Calculated properties

compound & space group & case & functional & remark & Hirshfeld-projected atomic moment of silicon at a bulk site, away from the dislocation [μB] \\
\hline
Fe & Im$\bar{3}$m, cubic & substitutional Si (Fe site) at the 1/2⟨111⟩ dislocation of screw character, Burgers vector 1/2⟨111⟩, line along ⟨111⟩, one defect per 7.4 Å of line & RPBE & functionals differ widely in iron & 0.09 \\